{"compound": "Cu1 Pd2 Pt3", "space_group": "P3̄m1", "system": "(101̄0) face, slab thickness = 4.7 Å", "method": "LDA", "remark": "doubtful: it includes the strain energy of another functional's geometry", "surface energy per unit area [J/m2]": 2.4}
{"compound": "Co1 Fe2 Pt3", "system": "(010) film, t_film ≈ 11 Å, surface ∥ parent {110}_tet, Cu replacing the outermost Fe", "method": "HSE06", "calculated energy band gap [eV]": 0.0}
{"compound": "ordered OsSbTe₀.₂₅S₀.₇₅", "space_group": "P1", "method": "PET-MAD-S 1.6 (machine-learned potential)", "speed of sound (shear waves, polycrystal) [km/s]": 3.024, "θD^el [K]": 368.4}
{"compound": "rutile germanium oxide", "space_group": "P4₂/mnm", "system": "Ir_Ge, 1 in every 8 substituted", "method": "PBEsol", "total magnetic moment per cell [Bohr magnetons]": 1, "highest spin magnetic moment among all atomic sites [Bohr magnetons]": 0.484}
{"compound": "RhPt2Zn", "space_group": "I4/mmm", "system": "(100) surface, 7.7 Å film", "method": "PBEsol", "DOS near EF (about ±0.2 eV) [states/eV per atom]": 1.017, "highest spin magnetic moment among all atomic sites [Bohr magnetons]": 0.000}
{"compound": "beta-mercuric sulfide", "system": "Te_Hg, 1 in every 16 substituted", "method": "LDA", "calculated E_LUMO − E_HOMO [eV]": 0.000}
{"compound": "Cs1 Hg1 Li1 Te2", "space_group": "I4̄m2", "system": "Mn_Li, 1 in every 5 substituted", "method": "r2SCAN+rVV10", "substitution energy [eV]": 1.9}
{"compound": "IrPdSi", "space_group": "F-43m", "system": "neutral H interstitial, 48-atom cell", "method": "PBEsol", "DOS near EF (about ±0.4 eV) [states/eV per atom]": 0.335}
{"compound": "CuI", "system": "sheet", "method": "r2SCAN", "unit-cell parameter a [angstrom]": 4.138, "thickness t measured between outermost atomic centres [angstrom]": 3.800}
{"compound": "N6 Ta1 Zr5", "space_group": "Pm", "system": "As_N (next to 1 Ta and 5 Zr), 1 in every 12 substituted", "method": "r2SCAN+D3(BJ)", "DOS near EF (about ±0.4 eV) [states/eV per atom]": 0.320}
{"compound": "Ga2 Mg1 Pt2", "space_group": "Pmmn", "method": "r2SCAN", "remark": "doubtful: the k-mesh, or the interpolation on it, may be too coarse", "unit-cell parameter a [angstrom]": 4.017, "cell length c [angstrom]": 9.687}
{"compound": "Al3 Au3 La1", "space_group": "Pmmn", "system": "(010) face, slab thickness = 10.6 Å", "method": "PBEsol", "DOS near EF (about ±0.2 eV) [states/eV per atom]": 0.506}
{"compound": "Cs2AuBi", "space_group": "Cmcm", "method": "LDA", "calculated max. energy gap near EF [eV]": 0.820, "calculated E_LUMO − E_HOMO [eV]": 0.820}
{"compound": "Al1 Ca2 Ge1 P1", "space_group": "P2₁/m", "system": "Va_Al×, 30-atom supercell", "method": "PBEsol", "remark": "doubtful: it relaxed to a cell whose proportions differ from the given one's by over 8%", "total magnetic moment per cell [Bohr magnetons]": 0.108, "highest spin magnetic moment among all atomic sites [Bohr magnetons]": 0.021}
{"compound": "Co2 Ir1 Sc4", "space_group": "R3̄m", "system": "Co_Ir×, 28-atom supercell", "method": "HSE06", "DOS near EF (about ±0.4 eV) [states/eV per atom]": 0.521}
{"compound": "Cr1 Mn1 Se4", "space_group": "P2/m", "method": "LDA", "total magnetic moment per atom [μB/atom]": 0.9}
{"compound": "Au2 Cu3 In1 Sn6", "space_group": "P3̄m1", "system": "Va_Sn× (site 2 of 3), 36-atom supercell, referenced to the pure elements", "method": "r2SCAN", "remark": "doubtful", "formation energy [eV]": 1.0}
{"compound": "Sr5Ca3Ni2S12", "space_group": "R32", "method": "PET-OMat-S (machine-learned potential)", "speed of sound (shear waves, polycrystal) [km/s]": 2.364, "θD^el [K]": 275.3}
{"compound": "Al1 C1 Ta2", "space_group": "R3m", "system": "Va_C×, 28-atom supercell", "method": "PBEsol", "DOS near EF (about ±0.4 eV) [states/eV per atom]": 0.348}
{"compound": "LaPtPdIn", "space_group": "P-6m2", "system": "(11-20) surface, 11.5 Å film", "method": "r2SCAN", "surface energy per unit area [J/m2]": 1.1}
{"compound": "Co1 Cu1 Ni1 Ti1", "space_group": "P4mm", "method": "PBEsol", "remark": "without LO-TO splitting", "highest phonon wavenumber at q = 0 (without LO–TO splitting) [cm-1]": 283}
{"compound": "F2 O2 Pd1", "space_group": "P1̄", "system": "Va_F× (site 2 of 2), 30-atom supercell, referenced to the pure elements", "method": "HSE06", "remark": "doubtful: it includes the strain energy of another functional's geometry", "formation energy [eV]": 2.3}
{"compound": "4Hb-tantalum diselenide", "space_group": "P6₃/mmc", "system": "Sn_Se (site 2 of 2), 1 in every 24 substituted", "method": "LDA", "remark": "doubtful: it includes the strain energy of another functional's geometry", "substitution energy [eV]": 2.1}
{"compound": "D019 WIr3", "space_group": "P63/mmc", "system": "Cd substituting for W, 1 in 6", "method": "r2SCAN", "substitution energy [eV]": 1.5}